{"compound": "amorphous InGaZnO₄ with a low mass density of 5.24 g cm⁻³", "system": "Zn atom (bonded to 4 O; 2.89 Å from the defect) at an O vacancy holding two H (charge 0; as two H on metals; the missing O was bonded to 2 Ga and 1 Zn; nearest metals Ga at 1.7 Å, Ga at 1.9 Å, Zn at 3.4 Å, In at 3.9 Å and Ga at 4.1 Å)", "method": "DFT (r2SCAN)", "remark": "such values missed their lab check; a learned potential made the glass", "C_Q(⁶⁷Zn) [MHz]": -19.1, "EFG asymmetry parameter η": 0.11}